Calculated properties

I4/mmm ZrH2 (101) on a Pm-3m LaAlO3 (110) substrate | r²SCAN+rVV10 | shortest film–substrate distance 1.87 Å | interface dipole 0.62 eV
CoSi2 (111)/TiAl (101) interface | r²SCAN+rVV10 (remark: this method failed its lab check) | reversible work per unit area to separate the interface into two free surfaces 3.37 J/m^2 | metal–substrate work of adhesion Wa (not exceeding 2σ_metal) 3.37 J/m^2 | wetting angle 50 °